Calculated properties

* RuSi(110) covered by ZrRu(110): r2SCAN+rVV10 (remark: this method failed a lab check: work of separation) W$_{sep}$ 4.51 J m-2
* Pm-3m LaPb3(110) on I-42d CdGeAs2(110): r2SCAN+rVV10 (remark: this method failed a lab check: work of separation) W$_{sep}$ 1.10 J m-2